Calculated properties

When gaseous Mn(OH)(Me-amd)⁻ (quintet, anion of: (N,N'-dimethylacetamidinato)(hydroxo)manganese) is calculated with ωB97X-D3(BJ), the ZPVE is 3.870 eV. When gaseous W(CO)5(thf)⁻ (doublet, in loosely held pieces, anion of: pentacarbonyl(tetrahydrofuran)tungsten) is calculated with ωB97X-D3(BJ), the ZPVE is 4.319 eV. When gaseous TiCl3(hfac)⁺ (doublet, cation of: trichloro(hexafluoroacetylacetonato)titanium) is calculated with ωB97X-D3(BJ), the ZPVE is 1.976 eV. We ran ωB97X-D3(BJ) on gaseous La(NMe2)3⁺ (doublet, cation of: tris(dimethylamido)lanthanum) and found that its ZPVE is 6.596 eV. When gaseous PCl2(NiPr2)⁺ (doublet, cation of: dichloro(diisopropylamino)phosphine) is calculated with ωB97X-D3(BJ) (remark: the ion is at best metastable), the ZPVE is 5.482 eV. When gaseous TiH(iPr)3⁺ (doublet, rearranged, cation of: hydridotriisopropyltitanium) is calculated with ωB97X-D3(BJ), the ZPVE is 7.917 eV. We ran ωB97X-D3(BJ) on gaseous VPhCl3⁻ (triplet, anion of: trichloro(phenyl)vanadium) and found that its ZPVE is 2.558 eV. We ran ωB97X-D3(BJ) on gaseous PtMe2(PMe3)⁺ (doublet, cation of: dimethyl(trimethylphosphine)platinum) and found that its ZPVE is 5.122 eV.